DFT results

Within rev-vdW-DF2, a 2D slab of indium gallium sulfide (InGaS2) in R3m, rhombohedral (3-layer slab) (remark: doubtful) is found to have an electron affinity of 5.48 eV.

Within PBE, the (001) surface of scheelite-type RbTcO4 in I41/a (6.5 Å film) is found to have an electron affinity of 3.66 eV.